First-principles data

Task: estimate the DFT (LDA) result for CaF2-type Ga2Pt ((110) in-plane biaxial strain of +1%).
Answer: D(E) averaged from about 0.2 eV below to about 0.2 eV above EF 0.377 states/eV per atom, Fermi velocity averaged over the Fermi surface 10.47 10⁵ m/s and mean in-plane stress σ∥ (positive = tensile) 0.985 GPa

Task: estimate the SCAN result for lanthanum arsenide (Fm-3m, No. 225) (using the LaP cell parameters) (remark: doubtful).
Answer: D(E) averaged from about 0.2 eV below to about 0.2 eV above EF 0.055 states/eV per atom

Q: What does DFT-PBE give for gamma-molybdenum monocarbide (at a pressure of 10 GPa)?
A: The D(E) averaged from about 0.2 eV below to about 0.2 eV above EF is 0.207 states/eV per atom and the Fermi velocity averaged over the Fermi surface is 5.718 10⁵ m/s.

Q: What does DFT-PBEsol give for β′-ZnCu?
A: The D(E) averaged from about 0.2 eV below to about 0.2 eV above EF is 0.244 states/eV per atom, the Fermi velocity averaged over the Fermi surface is 13.49 10⁵ m/s, the arithmetic mean of the Voigt and Reuss shear moduli is 38.07 GPa, the Hill-averaged Young's modulus is 104.7 GPa, the elastic modulus C11 is 148.0 GPa and the elastic modulus C12 is 136.2 GPa.
In the lab, it shows a shear modulus of 36.9 GPa (298 K, Hill average of single-crystal elastic constants, ultrasonic), a C11 of 129 GPa (298 K, adiabatic) and a C12 of 109.7 GPa (single crystal). In the lab, ZnCu (bcc) shows a Young's modulus of 98.067 GPa (polycrystal).